First-principles data

PBEsol run on C diffusion along the (10-13)[1-210] symmetric tilt grain boundary in hcp Ru (remark: the same calculation in r2SCAN missed its lab check) finished: energy change on segregation from the lowest-energy site in bulk Ru (negative if energetically favourable) = -1.43 eV